Calculated properties

Within HSE06 on r2SCAN geometries, an O atom (bonded to 1 In, 1 Ga and 1 Zn; 3.80 Å from the defect) at an O vacancy (charge +2; the missing O was bonded to 1 In and 2 Ga; nearest metals Ga at 2.0 Å, In at 2.4 Å, Ga at 3.0 Å, Ga at 3.1 Å and Ga at 3.2 Å) in amorphous In-Ga-Zn oxide (In:Ga:Zn = 1:2:1) (remark: such values missed their lab check; a learned potential made the glass) is found to have a quadrupole coupling C_Q of ¹⁷O of -4.96 MHz.
Within optB88-vdW//rev-vdW-DF2, the reaction MoCp2Cl2(g) + 6 H2(g) → Mo(s) + 5 C2H4(g) + 2 HCl(g) (remark: this method missed its lab check, putting depositions too far uphill) is found to have an electronic reaction energy of 0.96 eV, a reaction free energy with each gas at 1 bar (200 °C) of 0.57 eV, a reaction free energy with each gas at 1 bar (300 °C) of 0.36 eV and a reaction free energy with each gas at 1 bar (400 °C) of 0.17 eV.
Within r2SCAN, BAs (space group F-43m) (in tension along [221], other stresses relaxed) (remark: this method missed its lab check) is found to have an ideal tensile strength (first peak of the true stress) of 29.0 GPa and a ratio of the ideal strength to the Young's modulus of 0.088.
Within LDA, polar orthorhombic (Pca21) HfO2 with Ba on 3.12% of the cation sites and Mo on 3.12% of the cation sites (stress-free, one quasi-random Hf30BaMoO64 cell, uniform polarization reversal through the tetragonal structure) (remark: the same calculation in r2SCAN+rVV10 missed its lab check; real films switch at far lower fields) is found to have an intrinsic coercive field from the path's steepest slope (forward) of 13.6 MV/cm and an intrinsic coercive field from the path's steepest slope (backward) of 13.6 MV/cm.
the aqueous cleavage of the Si-O bond of Si(OH)2-O in the ring Si(OH)2O(SiH2O)4 (a cluster model of SiO2) by HF with HCl (3 further explicit waters, etchant at 1 mol/L, its parts already together, an alternative to the lowest path found, associative path) was studied in ωB97M-V/SMD//B3LYP-D4 (remark: this method missed its lab check), where its Gibbs energy barrier at 25 °C (largest rise from the reactants or any minimum reached first) equals 58.3 kJ/mol.
Within binary-encounter-Bethe (BEB) theory on G0W0 levels//ωB97X-D3(BJ), gaseous SnH2Me2 (name: dihydridodimethyltin) (remark: this method missed its lab check) is found to have a peak total electron-impact ionization cross section of 11.5 Å².
Within r2SCAN ΔSCF on r2SCAN+rVV10 geometries, an O atom (bonded to H and C, and to Al of the surface; donating 2 H bonds to O) of intact adsorbed acetylacetone (enol) on pristine α-Al2O3(1-102) (coverage 0.82 per nm²) (remark: not checked against measurements; at best metastable, as a reacted form is lower) is found to have a core-level O 1s binding-energy shift (relative to O bonded to H and C in gaseous Hacac) of 1.27 eV, an initial-state part of the O 1s shift (relative to O bonded to H and C in gaseous Hacac) of 2.28 eV and a final-state (screening) part of the O 1s shift (relative to O bonded to H and C in gaseous Hacac) of -1.01 eV.
One impact of a neutral 25 eV He atom on pristine W(100) (incident along the normal, on a line that passes 1.86 Å from W at the top and 1.91 Å from W at the top, slab at 0 K, depths below the host's highest atom, negative above it) was studied in r2SCAN molecular dynamics (remark: one trajectory, not a mean), where its kinetic energy of the slab (at 12.3 fs) equals 0.12 eV, its kinetic energy of the slab (at 14.8 fs) equals 0.43 eV, its kinetic energy of the slab (at 38.7 fs) equals 1.55 eV, its kinetic energy of the slab (at 49.2 fs) equals 3.80 eV, its kinetic energy of the slab (at 91.6 fs) equals 2.69 eV and its kinetic energy of the slab (at 149.1 fs) equals 7.49 eV.
An O atom (bonded to 2 Ga and 1 Zn; 2.74 Å from the defect) at interstitial H (charge +1; as a hydroxyl; nearest metals Ga at 2.4 Å, Zn at 2.4 Å, Ga at 3.0 Å, Zn at 3.1 Å and Zn at 3.5 Å) in amorphous Ga-Zn oxide (Ga:Zn = 1:1) was studied in LAK on r2SCAN geometries (remark: such values missed their lab check; a learned potential made the glass), where its quadrupole coupling C_Q of ¹⁷O equals 3.31 MHz.
Within ωB97X-D3(BJ), the gas-phase proton-transfer reaction W(CH3O)F5 + CH3OH → W(CH3O)2F4 + HF is found to have a reaction entropy at 298 K and 1 bar of -35.6 J/(mol K) and a zero-point contribution to the reaction enthalpy of -4.8 kJ/mol.
thermal ALD of MoSi2 by sequential MoO2Br2, then SiHCl3, then H2 exposures on Mo/Si-terminated tetragonal-phase MoSi2(110) (doses: 10 Pa for 2 s then 100 Pa for 10 s then 100 Pa for 10 s, with 5 s purges) was studied in a mean-field microkinetic model on rev-vdW-DF2 (worse than guessing on published processes) (remark: this model missed its lab check; some by-products' volatility is assumed; no growth of MoSi2, with solid SiO2 favoured; that may be false, as this functional puts deposition too far uphill), where its net Mo growth per cycle (100 °C) equals 0.00 atoms/nm², its net Si growth per cycle (100 °C) equals 0.00 atoms/nm², its net Mo growth per cycle (200 °C) equals 0.045 atoms/nm² and its net Si growth per cycle (200 °C) equals 0.090 atoms/nm².
Within r2SCAN+rVV10, the reaction B-O + HCl → B-Cl + H-O of one molecule with one B-O bond in borosilicate glass with a 4:15 molar ratio of boron to silicon (model composition Si30B8O72) (at one 1.36 Å bond picked for a low transition state, with the attacked B bonded to 3 O, and the leaving O to 1 B and 1 Si at an angle of 138° to the bond, in the product) (remark: the glass is a bond-switching model; the attacked bond doesn't fully break) is found to have a distance from the attacked B to the leaving O of 1.65 Å, a distance from the attacked B to the molecule's Cl of 1.86 Å, a distance from the molecule's Cl to the transferred H of 2.79 Å and a distance from the leaving O to the transferred H of 0.99 Å.
Within r2SCAN, an In atom (bonded to 6 O; 3.53 Å from the defect) (the lower in shift of 2 such) at an O vacancy with one H 2.7 Å away (charge -1; as H on metal; the missing O was bonded to 1 In, 1 Ga and 1 Zn; the metals nearest to the vacant site are In at 1.3 Å, Ga at 1.6 Å, Zn at 2.7 Å, In at 3.1 Å and Ga at 3.4 Å) in amorphous InGaZnO4 (cooled at 270 K/ps) (remark: not checked against measurements; a learned potential made the glass; metals trap two of the electrons, and in HSE06 such forms are almost never as stable as charge +1; without the cell's charged background, about 0.2 eV higher per unit of positive charge; with the core hole its sign may differ) is found to have an initial-state In 1s binding-energy shift (relative to its element's mean in the defect-free film) of 0.27 eV and an initial-state In 1s binding-energy shift (relative to the same atom without the defect) of -0.35 eV.
the gas-phase proton-transfer reaction WF3I3 + HI → WF2I4 + HF was studied in ωB97M-V//ωB97X-D3(BJ), where its Eckart tunneling factor at the highest transition state (100 °C) equals 1.4, its Eckart tunneling factor at the highest transition state (200 °C) equals 1.2, its Eckart tunneling factor at the highest transition state (300 °C) equals 1.1 and its Eckart tunneling factor at the highest transition state (400 °C) equals 1.1.
Within DD-PBE0, substitutional Cl on the O site in amorphous Ga-Zn-O (Ga:Zn = 5:1) (mean over sites) (remark: a learned potential made the glass; not checked against measurements; the sites that gave a value needn't be typical) is found to have a reaction energy of filling the O vacancy (negative if favourable) (from ½Cl2, charge +2 when empty and +1 when filled, Fermi level at the conduction band minimum) of -2.29 eV.
Within RPBE on rescaled r2SCAN geometries, a free-standing 0.61 nm diameter [111] nanowire of TaC (space group Fm-3m) (20 atoms per repeat, as Ta10C10, 300 K, current along the wire) (remark: not checked against measurements) is found to have a ballistic conductance (Fermi level shifted by -0.2 eV) of 0.874 G₀, a ballistic conductance (Fermi level shifted by -0.1 eV) of 1.18 G₀, a ballistic conductance (Fermi level shifted by +0.1 eV) of 0.951 G₀ and a ballistic conductance (Fermi level shifted by +0.2 eV) of 1.64 G₀.
Hf on Al's site next to a vacancy of Al in zinc-blende AlAs (space group F-43m) (in the lowest form on its migration path) was studied in HSE06 (remark: not checked against measurements), where its lowest principal value of the elastic dipole (positive if it expands the crystal) (charge -2, Fermi level at the valence band top) equals -7.4 eV, its middle principal value of the elastic dipole (positive if it expands the crystal) (charge -2, Fermi level at the valence band top) equals -3.4 eV and its highest principal value of the elastic dipole (positive if it expands the crystal) (charge -2, Fermi level at the valence band top) equals -0.5 eV.
Within PBE0-D3(BJ)/SMD//B3LYP-D4, the solution-phase reaction S(O)2(OH)(OOH) + SiH(OSiH3)3 → H2SO4 + Si(OH)(OSiH3)3 (solvent: water) (undissociated molecules at 1 mol/L in pure water, no explicit solvent) (remark: checked against only a few measurements) is found to have a Gibbs energy of reaction at 25 °C of -458.7 kJ/mol.
Within LDA, an α-In2Se3-type monolayer of Ga2S2Se (S-Ga-S-Ga-Se from the bottom) (the polar form is the one with its fourfold metal below, in the reversed form with its fourfold metal above, on the polar form's lattice) (remark: not checked against measurements) is found to have an energy relative to the polar form of 31.20 meV per 5-atom cell and an electrostatic potential step (vacuum above minus below) of 1.650 V.
An H atom (of a hydroxyl; nearest O at 0.965 and 2.49 Å; its O has Zn at 1.93 Å (which has 4 O), In at 2.22 Å (7 O)) at interstitial H (charge -1; as a hydroxyl; nearest metals Zn at 2.5 Å, In at 2.6 Å, Zn at 2.9 Å, In at 2.9 Å and Zn at 3.4 Å) in amorphous indium gallium zinc oxide with an atomic ratio of In:Ga:Zn = 1:1:4 was studied in r2SCAN (remark: such values missed their lab check, which had only other elements; a learned potential made the glass; metals trap two of the electrons, and in HSE06 such forms are almost never as stable as charge +1; includes a lasting rearrangement of the glass), where its quadrupole coupling C_Q of ²H equals 0.306 MHz and its field-gradient asymmetry η equals 0.07.
the gas-phase dissociation InBr3(OMe2) → InBr2(OMe2) + Br was studied in CCSD(T)//ωB97X-D3(BJ) (remark: not checked against measurements), where its bond dissociation energy at 0 K equals 3.44 eV.
A free-standing 1.2 nm thick (111) film of Ni (space group Fm-3m) (6 atomic layers, 300 K, current along [10-1]) was studied in r2SCAN on rescaled PBEsol geometries (remark: not checked against measurements), where its ballistic conductance per width equals 23.3 G₀/nm, its ballistic conductance per cross-sectional area equals 1.50 ×10¹⁵ S/m², its ratio to the bulk's ballistic conductance per area equals 0.884, its ratio to the bulk's conductivity (at the same constant relaxation time) equals 0.913 and its share of the ballistic conductance in the majority spin channel equals 38 %.
The reaction Si2H6 → SiH3* + SiH3* (dissociative adsorption) on pristine Cu(111) surface (0.88 nm² cell) was studied in transition-state theory on rev-vdW-DF2//r2SCAN+rVV10 (remark: r2SCAN+rVV10 missed its lab check on barriers; the saddle may be that of another motion), where its log10 of the rate constant of crossing the barrier in s⁻¹ (from the adsorbed state, 100 °C) equals 11.4, its log10 of the rate constant of crossing the barrier in s⁻¹ (from the adsorbed state, 200 °C) equals 11.7, its log10 of the rate constant of crossing the barrier in s⁻¹ (from the adsorbed state, 300 °C) equals 11.9 and its log10 of the rate constant of crossing the barrier in s⁻¹ (from the adsorbed state, 400 °C) equals 12.0.
Within RPBE on r2SCAN+rVV10 geometries, Pb adatom on free-standing 1H-MoSe2 monolayer with a MoSe_3 vacancy cut from the upper face, one Mo removed with three of its Se neighbours (remark: not checked against measurements; assumes that the spin changes freely; leaving the opening costs more) is found to have a barrier to pass through the sheet from where it lands (from above) of 0.95 eV and a barrier to pass through the sheet from where it lands (from below) of 0.94 eV.
Within r2SCAN molecular dynamics, the recoil ejection of F from the surface of (001) face of monoclinic HfO2, reconstructed while bare and then modified by replacing O with 2 F at 8.5 per nm² (kick along the outward normal to the F atom, which has 3 F-Hf bonds to the surface and lies 2.54 Å below the highest atom, 1.06 nm² cell at 0 K) (remark: not checked against measurements; it passes close to another atom; from the kinematics of one elastic head-on hit from behind, so not a sputtering threshold) is found to have a minimum He ion energy to give the threshold recoil of 29.3 eV, a minimum Ne ion energy to give the threshold recoil of 16.8 eV, a minimum Ar ion energy to give the threshold recoil of 19.3 eV, a minimum Kr ion energy to give the threshold recoil of 27.9 eV, a minimum Xe ion energy to give the threshold recoil of 38.1 eV and a minimum electron energy to give the threshold recoil of 129 keV.
Within rev-vdW-DF2, Sb substitutional at the S site of freestanding single-layer GaS (remark: such values missed their lab check) is found to have a transition level above valence band (+1/0) of -0.15 eV, a transition level below conduction band (+1/0) of 2.58 eV, a transition level relative to the vacuum level (+1/0) of -6.59 eV, a transition level above valence band (0/-1) of 0.83 eV, a transition level below conduction band (0/-1) of 1.60 eV and a transition level relative to the vacuum level (0/-1) of -5.62 eV.
Within r2SCAN+rVV10, AlN in the sodium chloride structure with Ca occupying 2.08% of the cation positions and O occupying 2.08% of the anion positions (stress-free, one quasi-random Al47CaN47O cell) is found to have an effective coordination number of Al of 6.0, a mean bond length of Al of 2.021 Å, an effective coordination number of Ca of 6.0, a mean bond length of Ca of 2.185 Å, an effective coordination number of N of 5.9 and a mean bond length of N of 2.023 Å.
a slab model of the orthorhombic Pca21 HfO2 (111) surface (free-standing, 6 cation layers) (polar axis c, with 1 × (OH⁻ added on the positive face and H⁺ added on the negative face), doped with 2 Y for Hf and 1 O vacancy per 45 Å² cell, dopants in the outermost cation layer at the polarization's negative face) was studied in r2SCAN on r2SCAN+rVV10 geometries (remark: the same calculation in r2SCAN+rVV10 missed its lab check; includes a lasting rearrangement of the host), where its segregation energy from the film's middle (negative if favorable) equals -0.834 eV per Y.
A complex of substitutional Sn and substitutional Mg (Sn_C–Mg_C) in cubic diamond (C) (charge -1, spin 1/2, about C1 symmetry, nucleus: C with 3 C at 1.43 to 1.55 Å and 1 Mg at 1.82 Å, with the most spin) was studied in r2SCAN on HSE06 geometries, where its net spin on the atom (in its Voronoi cell) equals 0.382 electrons.
Within HSE06, Nb on Ga's site in beta-Ga2O3 (space group C2/m) (charge +1, spin 1/2, on the Ga site with 6 O at a mean 2.00 Å, about Cs symmetry, nucleus: Ga with 4 O at 1.82 to 1.90 Å, 3.38 Å from the atom with the most spin) (remark: the isotropic part lacks core polarization) is found to have an isotropic ⁶⁹Ga hyperfine coupling a of 5.80 MHz and an axial ⁶⁹Ga hyperfine coupling b (A∥ = a + 2b) of 0.53 MHz.
Within r2SCAN, Ni substituting for Al (Ni_Al) in ordered Ga0.875Al0.125As (space group F-43m) (an ordered alloy) is found to have a unpaired electrons (charge 0) of 3, a unpaired electrons (charge -1) of 2, a unpaired electrons (charge -2) of 1, a local moment on the Ni atom (charge 0, in its PAW sphere) of 1.25 μB, a local moment on the Ni atom (charge -1, in its PAW sphere) of 1.11 μB and a local moment on the Ni atom (charge -2, in its PAW sphere) of 0.71 μB.
Within PBEsol on r2SCAN geometries, vacancy-mediated Ca diffusion in W2C (space group P-31m) (on W's site, paired with a vacancy of W) (remark: not checked against measurements) is found to have a solute-vacancy binding energy (positive if they attract) of 0.54 eV.